Calculated properties

- AlInTe2 (space group I222): PBEsol (remark: doubtful: the cell and its end members may not have kept one structure) mixing enthalpy with respect to I4/mcm InTe and I4/mcm AlTe 11.77 meV/atom